FrSbO3 (P-1), neutral Fr vacancy, 30-atom cell | DFT-r2SCAN (remark: doubtful: the cell isn't fully relaxed) | total spin moment ms of the cell: 1 Bohr magnetons | max. atomic spin moment ms: 0.555 Bohr magnetons
monoclinic Pb3Cd5S6Te2 (Cm, no. 8), neutral Cd vacancy (site 4 of 5), 32-atom cell, from the pure elements | r2SCAN+SOC (remark: doubtful: it includes the strain energy of another functional's geometry) | formation enthalpy: 1.8 eV